We ran r²SCAN on Si2GeC [Cm, No. 8] (ε_[010] = -1%, uniaxial) and found that its average DOS within approximately ±0.2 eV of the Fermi level is 0.110 states/eV per atom.
We ran SevenNet-0 (machine-learned potential) on NbMoCo6 [P-6m2] and found that its formation enthalpy is -0.14 eV atom⁻¹.
We ran r²SCAN on Pd2Pt2GeSi3 [Pm, No. 6] ((001) plane strained biaxially by +1%) and found that its average DOS within approximately ±0.2 eV of the Fermi level is 0.256 states/eV per atom.
When TiHfB4 [P6/mmm, No. 191] (ε_[0001] = +2.4%, uniaxial) is calculated with MACE-MPA-0 (machine-learned potential), the softest optical mode frequency at q = 0 (negative if unstable) is 188.1 cm-1.